Simulation summary

We ran RPBE on germanium telluride (GeTe) in R3m, No. 160 (polar rhombohedral structure, in tension along [10-11], other stresses relaxed) (remark: the same calculation in r2SCAN missed its lab check; the functionals may not fail in the same way) and found that its ideal tensile strength σ$_{ideal}$ at the first Cauchy stress maximum is 0.86 GPa.
We ran DFT-PBEsol on molybdenum disilicide (MoSi$_2$) in P6$_2$22, No. 180 (C40 structure, in tension along [10-10], other stresses relaxed) (remark: the same calculation in r2SCAN missed its lab check; treated as a metal, though r2SCAN gives it a small gap) and found that its ideal tensile strength σ$_{ideal}$ at the first Cauchy stress maximum is 25.1 GPa.
We ran RPBE on ordered Sb-for-Ge substitution (1 per 16 Ge sites) in germanium (Ge) in Fd$\bar{3}$m, No. 227 (neutral Ge15Sb cell of symmetry R3m, in tension along [111], other stresses relaxed) (remark: not checked against measurements; earlier instabilities weren't tested) and found that its ideal tensile strength σ$_{ideal}$ at the first Cauchy stress maximum is 9.24 GPa, its engineering tensile strain at peak stress is 17.5 % and its change in ideal tensile strength relative to the pure host is -15.2 %.
When sodium chloride (NaCl) in Fm$\bar{3}$m, No. 225 (in tension along [100], other stresses relaxed) is calculated with HSE06 on r²SCAN geometries (remark: the same calculation in r2SCAN missed its lab check; in r2SCAN an instability sets in before the peak), the ideal tensile strength estimated at the r2SCAN peak strain is 2.55 GPa.
When zinc oxide (ZnO) in P6$_3$mc, No. 186 (wurtzite structure, under a constant hydrostatic tension of 2 GPa, in tension along [2-1-10], other stresses relaxed, stress and strain counted from the hydrostatic state) is calculated with RPBE (remark: not checked against measurements), the ideal tensile strength σ$_{ideal}$ at the first Cauchy stress maximum is 17.4 GPa and the engineering tensile strain at peak stress is 23.8 %.
When NbN in Fm-3m (under a constant hydrostatic pressure of 4 GPa, in tension along [100], other stresses relaxed, stress and strain counted from the hydrostatic state) is calculated with RPBE (remark: not checked against measurements; in r2SCAN the structure is unstable, or nearly so, even before it's strained; earlier instabilities weren't tested), the ideal tensile strength σ$_{ideal}$ at the first Cauchy stress maximum is 28.2 GPa and the engineering tensile strain at peak stress is 12.5 %.
When Ag substituting for Cu at the Σ5 (210)[001] symmetric tilt grain boundary in fcc Cu (one Ag atom per 0.14 nm² of boundary, pulled along its normal at 0 K with the lateral lattice held, 30-site bicrystal 3.6 Å across at its narrowest with boundaries 12 Å apart) is calculated with DFT-r2SCAN (remark: not checked against measurements; usually a few % past an instability), the maximum normal stress in a first-principles tensile test is 15.7 GPa.
We ran RPBE on SiC in F-43m (under a constant hydrostatic pressure of 8 GPa, in tension along [100], other stresses relaxed, stress and strain counted from the hydrostatic state) (remark: not checked against measurements) and found that its ideal tensile strength σ$_{ideal}$ at the first Cauchy stress maximum is 98.2 GPa and its engineering tensile strain at peak stress is 32.5 %.